Calculated properties

When the (001) surface of AgZnGaTe3 (space group I-42d) is calculated with DFT-r2SCAN, the surface formation energy is 0.4 J/m2.
We ran DFT-r2SCAN on a (205)-oriented surface of titanium oxide Ti10O13 (space group C2/m) and found that its surface formation energy is 1.1 J/m2.
We ran DFT-r2SCAN on a (102)-oriented surface of Pr-Cu-Ag compound Pr2CuAg (space group P4/mmm) and found that its surface formation energy is 0.9 J/m2.
When the (10-13) surface of Ge2Te3 (space group P-31m) is calculated with r2SCAN+D4, the surface formation energy is 0.2 J/m2.